First-principles data

Within r2SCAN+rVV10, Bi₂Zn₂Mn₃In₄Te₈ (#25) is found to have a bulk modulus of 35 GPa.